crystal, symmetry, functional, theoretical energy band gap [eV]
Cs6Ta5ReOCl4F30, P1, HSE06 hybrid DFT, 2.90